formula, symmetry, case, theory, remark, result
MoSSe, P-6m2, "neutral missing molybdenum atom (next to 6 S), periodic cell with 24 atoms", PBEsol0, "doubtful: the moment doesn't fit the electron count, so bands are partly filled on this k-mesh", calculated energy separation between the highest filled and lowest empty states 0.000 eV; M_tot per cell 1.5 Bohr magnetons; largest local magnetic moment (spin contribution) 0.176 Bohr magnetons
ordered In0.5Ga0.5P, P3m1, "ruthenium-for-gallium substitution (site 1 of 3), 1 out of 9", DFT-PBEsol, -, calculated energy separation between the highest filled and lowest empty states 0.000 eV
Ge2CO2, I-4m2, "neutral missing germanium atom, periodic cell with 25 atoms", HSE06@PBE, -, calculated energy separation between the highest filled and lowest empty states 1.378 eV; M_tot per cell 2 Bohr magnetons; largest local magnetic moment (spin contribution) 0.423 Bohr magnetons
ordered Ge0.9375Si0.0625, Pm, "phosphorus-for-germanium substitution (site 7 of 15), x_P = 3.33%", DFT (LDA), -, calculated energy separation between the highest filled and lowest empty states 0.000 eV
Nb3AsP2, C2, -, DFT-PBEsol, -, calculated energy separation between the highest filled and lowest empty states 0.000 eV
ordered CdS0.2Se0.4Te0.4, R3m, "indium-for-cadmium substitution (next to 1 Se and 3 Te), x_In = 6.67%", DFT-PBE, -, calculated energy separation between the highest filled and lowest empty states 0.000 eV
GaB2N2As, Cm, "neutral missing nitrogen atom (4-fold site), periodic cell with 36 atoms", DFT (LDA), -, calculated energy separation between the highest filled and lowest empty states 0.000 eV
VZn2AsO7, Cm, "bromine-for-oxygen substitution (site 3 of 5), 1 out of 21", DFT-HSE06, -, calculated energy separation between the highest filled and lowest empty states 2.783 eV; M_tot per cell 1 Bohr magnetons; largest local magnetic moment (spin contribution) 0.976 Bohr magnetons
chalcopyrite AgInSe2, I-42d, "neutral Cu interstitial, 32-atom cell", PW91, -, calculated energy separation between the highest filled and lowest empty states 0.000 eV
SnMg2S3, P-3m1, "bromine-for-sulfur substitution (next to 3 Mg and 3 Sn), 1 out of 27", PBE0, -, calculated energy separation between the highest filled and lowest empty states 0.942 eV; largest local magnetic moment (spin contribution) 0.071 Bohr magnetons
ordered Ga1.5Al0.5NP, Cmm2, "zinc-for-gallium substitution (site 2 of 2), x_Zn = 16.7%", DFT (LDA), -, calculated energy separation between the highest filled and lowest empty states 0.000 eV
Al4GaInSb6, P3m1, -, PW91, -, calculated energy separation between the highest filled and lowest empty states 0.150 eV
carbon, -, "boron on a lattice site in a sheet, x_B = 3.12%", HSE03, -, calculated energy separation between the highest filled and lowest empty states 0.000 eV
ordered Si0.5Ge0.25Sn0.25, P-4m2, "neutral antisite silicon on the tin sublattice, periodic cell with 32 atoms", DFT (LDA), -, calculated energy separation between the highest filled and lowest empty states 0.164 eV
Si3As4, P-43m, "neutral hydrogen in an interstitial position, periodic cell with 28 atoms", DFT-PBE, -, calculated energy separation between the highest filled and lowest empty states 0.000 eV
ordered GaP0.25As0.25Sb0.5, P3m1, "neutral antisite arsenic on the antimony sublattice (site 2 of 2), periodic cell with 32 atoms", DFT-HSE06, "doubtful: the step to a band edge, which was taken from another method's bands, may not hold here", calculated energy separation between the highest filled and lowest empty states 0.000 eV